formula, system, functional, remark, ¹¹⁵In quadrupolar coupling constant C_Q [MHz], asymmetry parameter of the nuclear quadrupole interaction
amorphous InGaZnO4, "In atom (with a share of the trapped electrons; neighbours O at 2.09, 2.10, 2.23 and 2.37 Å; nearest metal In at 2.81 Å; 1.96 Å from the defect) at an O vacancy (charge 0; the missing O was bonded to 2 In and 1 Zn; nearest metals In at 1.7 Å, In at 2.0 Å, Zn at 2.6 Å, Ga at 3.4 Å and Ga at 3.7 Å)", r²SCAN, "such values missed their lab check, which had only other elements; a learned potential made the glass; the sign means little, as η is near 1", 159, 0.95